Calculated properties

wurtzite Si0.5Ge0.5 by PBE (remark: doubtful: it includes the strain energy of another functional's geometry) => ΔE (vs. I-4m2 phase) 19.34 meV/atom